r²SCAN+rVV10 predicts that Mg5O(OH)8 (P-3m1) has a mean net atomic charge of Mg from Bader analysis of 1.76 e, a mean net atomic charge of O from Bader analysis of -1.48 e and a mean net atomic charge of H from Bader analysis of 0.56 e. r²SCAN+U gives Ca3Cr3(PO4)4 (P-1) a mean net atomic charge of Ca from Bader analysis of 1.68 e, a mean net atomic charge of Cr from Bader analysis of 1.51 e, a mean net atomic charge of P from Bader analysis of 3.87 e and a mean net atomic charge of O from Bader analysis of -1.57 e. r²SCAN+rVV10 predicts that K₂CuHCl₆ (P2₁/c, monoclinic) has a mean net atomic charge of K from Bader analysis of 0.88 e, a mean net atomic charge of Cu from Bader analysis of 0.99 e, a mean net atomic charge of H from Bader analysis of 0.42 e and a mean net atomic charge of Cl from Bader analysis of -0.53 e. DFT-r2SCAN gives Zr₂Ta₄Ga₃C₃ (zirconium tantalum gallium carbide) (C2/c, monoclinic) a mean net atomic charge of Zr from Bader analysis of 1.62 e, a mean net atomic charge of Ta from Bader analysis of 1.33 e, a mean net atomic charge of Ga from Bader analysis of -0.82 e and a mean net atomic charge of C from Bader analysis of -2.04 e. DFT-r2SCAN gives Cr₆Rh₅Ir intermetallic (Immm, orthorhombic) a mean net atomic charge of Cr from Bader analysis of 0.83 e, a mean net atomic charge of Rh from Bader analysis of -0.78 e and a mean net atomic charge of Ir from Bader analysis of -1.11 e. DFT-r2SCAN predicts that ZrCoIrGa intermetallic (F4̄3m, cubic) has a mean net atomic charge of Zr from Bader analysis of 1.64 e, a mean net atomic charge of Co from Bader analysis of -0.21 e, a mean net atomic charge of Ir from Bader analysis of -1.72 e and a mean net atomic charge of Ga from Bader analysis of 0.29 e. r²SCAN+rVV10 gives Sn₂SbSe₆ (C2/m, monoclinic) a mean net atomic charge of Sn from Bader analysis of 1.35 e, a mean net atomic charge of Sb from Bader analysis of 1.12 e and a mean net atomic charge of Se from Bader analysis of -0.64 e. DFT-r2SCAN gives MoRu₃ intermetallic (Pmmn, orthorhombic) a mean net atomic charge of Mo from Bader analysis of 0.82 e and a mean net atomic charge of Ru from Bader analysis of -0.27 e. DFT-r2SCAN gives La₂AuSn intermetallic (Amm2, orthorhombic) a mean net atomic charge of La from Bader analysis of 1.46 e, a mean net atomic charge of Au from Bader analysis of -1.57 e and a mean net atomic charge of Sn from Bader analysis of -1.36 e. DFT-r2SCAN gives CdCN₂ (R3̄m, rhombohedral) a mean net atomic charge of Cd from Bader analysis of 1.30 e, a mean net atomic charge of C from Bader analysis of 1.76 e and a mean net atomic charge of N from Bader analysis of -1.53 e. r²SCAN+U gives CuUO₄ (copper uranium oxide) (P2₁/c, monoclinic) a mean net atomic charge of Cu from Bader analysis of 1.27 e, a mean net atomic charge of U from Bader analysis of 3.04 e and a mean net atomic charge of O from Bader analysis of -1.08 e. DFT-r2SCAN gives La₃CuAu₂ intermetallic (Cmmm, orthorhombic) a mean net atomic charge of La from Bader analysis of 1.41 e, a mean net atomic charge of Cu from Bader analysis of -1.14 e and a mean net atomic charge of Au from Bader analysis of -1.54 e. DFT-r2SCAN gives Ho5Pd2In4 (Pbam) a mean net atomic charge of Ho from Bader analysis of 1.42 e, a mean net atomic charge of Pd from Bader analysis of -1.55 e and a mean net atomic charge of In from Bader analysis of -1.01 e. r²SCAN+rVV10 gives vacancy-ordered double perovskite Cs₂TeI₆ a mean net atomic charge of Cs from Bader analysis of 0.84 e, a mean net atomic charge of Te from Bader analysis of 0.91 e and a mean net atomic charge of I from Bader analysis of -0.43 e. DFT-r2SCAN gives Ta₆NbIr intermetallic (Cmmm, orthorhombic) a mean net atomic charge of Ta from Bader analysis of 0.30 e, a mean net atomic charge of Nb from Bader analysis of 0.24 e and a mean net atomic charge of Ir from Bader analysis of -2.04 e. r²SCAN+rVV10 gives Ba₃SnTeS₄ (Cmcm, orthorhombic) a mean net atomic charge of Ba from Bader analysis of 1.49 e, a mean net atomic charge of Sn from Bader analysis of 1.55 e, a mean net atomic charge of Te from Bader analysis of -1.37 e and a mean net atomic charge of S from Bader analysis of -1.16 e. DFT-r2SCAN predicts that α-V₅As₃ has a mean net atomic charge of V from Bader analysis of 0.82 e and a mean net atomic charge of As from Bader analysis of -1.37 e. r²SCAN+U gives NiFeCrO₄ spinel (P4₁22, tetragonal) a mean net atomic charge of Ni from Bader analysis of 1.33 e, a mean net atomic charge of Fe from Bader analysis of 1.81 e, a mean net atomic charge of Cr from Bader analysis of 1.88 e and a mean net atomic charge of O from Bader analysis of -1.26 e. r²SCAN+rVV10 gives C28H28N2NiO2S4 (P-1) a mean net atomic charge of N from Bader analysis of -1.32 e, a mean net atomic charge of H from Bader analysis of 0.06 e, a mean net atomic charge of Ni from Bader analysis of 0.99 e, a mean net atomic charge of C from Bader analysis of 0.08 e, a mean net atomic charge of O from Bader analysis of -1.15 e and a mean net atomic charge of S from Bader analysis of -0.03 e. DFT-r2SCAN gives Ba₄AgBi intermetallic (C2/c, monoclinic) a mean net atomic charge of Ba from Bader analysis of 0.90 e, a mean net atomic charge of Ag from Bader analysis of -1.59 e and a mean net atomic charge of Bi from Bader analysis of -2.00 e. DFT-r2SCAN gives AgZn₂InS₄ (silver zinc indium sulfide) (I4̄2m, tetragonal) a mean net atomic charge of Ag from Bader analysis of 0.40 e, a mean net atomic charge of Zn from Bader analysis of 0.97 e, a mean net atomic charge of In from Bader analysis of 1.35 e and a mean net atomic charge of S from Bader analysis of -0.93 e. DFT-r2SCAN predicts that Ti2ZnN (R-3m) has a mean net atomic charge of Ti from Bader analysis of 1.44 e, a mean net atomic charge of Zn from Bader analysis of -0.97 e and a mean net atomic charge of N from Bader analysis of -1.91 e. DFT-r2SCAN predicts that LaCu₃Au₂ intermetallic (P6/mmm, hexagonal) has a mean net atomic charge of La from Bader analysis of 1.63 e, a mean net atomic charge of Cu from Bader analysis of -0.01 e and a mean net atomic charge of Au from Bader analysis of -0.80 e. DFT-r2SCAN predicts that BiTiBO₅ (C2/c, monoclinic) has a mean net atomic charge of Bi from Bader analysis of 2.05 e, a mean net atomic charge of Ti from Bader analysis of 2.36 e, a mean net atomic charge of B from Bader analysis of 2.42 e and a mean net atomic charge of O from Bader analysis of -1.36 e. r²SCAN+rVV10 predicts that BiCuP₂Se₆ (R3̄, rhombohedral) has a mean net atomic charge of Bi from Bader analysis of 1.15 e, a mean net atomic charge of Cu from Bader analysis of 0.43 e, a mean net atomic charge of P from Bader analysis of 0.40 e and a mean net atomic charge of Se from Bader analysis of -0.40 e. DFT-r2SCAN predicts that ZrTi₂Cu intermetallic (Immm, orthorhombic) has a mean net atomic charge of Zr from Bader analysis of 0.81 e, a mean net atomic charge of Ti from Bader analysis of 0.33 e and a mean net atomic charge of Cu from Bader analysis of -1.47 e. r²SCAN+U predicts that CrTiF₆ (chromium titanium fluoride) (P1̄, triclinic) has a mean net atomic charge of Cr from Bader analysis of 2.10 e, a mean net atomic charge of Ti from Bader analysis of 2.26 e and a mean net atomic charge of F from Bader analysis of -0.73 e. DFT-r2SCAN gives KYCu2P2 (P-3m1) a mean net atomic charge of K from Bader analysis of 0.76 e, a mean net atomic charge of Y from Bader analysis of 1.82 e, a mean net atomic charge of Cu from Bader analysis of -0.02 e and a mean net atomic charge of P from Bader analysis of -1.27 e. DFT-r2SCAN predicts that Sc₂CuGa₉ intermetallic (P4/mmm, tetragonal) has a mean net atomic charge of Sc from Bader analysis of 1.41 e, a mean net atomic charge of Cu from Bader analysis of -0.07 e and a mean net atomic charge of Ga from Bader analysis of -0.31 e. r²SCAN+rVV10 predicts that RbAcSnSe3 (P21/m) has a mean net atomic charge of Rb from Bader analysis of 0.82 e, a mean net atomic charge of Ac from Bader analysis of 1.99 e, a mean net atomic charge of Sn from Bader analysis of 0.72 e and a mean net atomic charge of Se from Bader analysis of -1.17 e. DFT-r2SCAN predicts that Ca₂BiIrO₆ (calcium bismuth iridium oxide) (P2₁/c, monoclinic) has a mean net atomic charge of Ca from Bader analysis of 1.60 e, a mean net atomic charge of Bi from Bader analysis of 1.95 e, a mean net atomic charge of Ir from Bader analysis of 1.98 e and a mean net atomic charge of O from Bader analysis of -1.19 e. DFT-r2SCAN predicts that ScHfPd₃ intermetallic (C2/m, monoclinic) has a mean net atomic charge of Sc from Bader analysis of 1.58 e, a mean net atomic charge of Hf from Bader analysis of 1.65 e and a mean net atomic charge of Pd from Bader analysis of -1.08 e.